First-principles data

Q: What does r2SCAN+rVV10 give for an F atom (bonded to 3 Cu of the surface; one of 2 alike) of reacted F2 (split into 2 × F (on Cu)) on bare Cu(111) (coverage 1.14 per nm²) (remark: other products may be lower)?
A: The shortest bond length F-Cu (to the surface) is 2.00 Å, the longest bond length F-Cu (to the surface) is 2.16 Å and the height above the adsorbate-free surface's top heavy atom is 1.4 Å.